Calculated properties

4H-SiC (space group P63mc), Pt on Si's site, 4H polytype, charge -1, spin 3/2, on the hexagonal site of Si, about C3v symmetry / HSE06 / sum of C atomic spin populations: 1.52 electrons / sum of Pt atomic spin populations: 1.06 electrons / sum of Si atomic spin populations: 0.42 electrons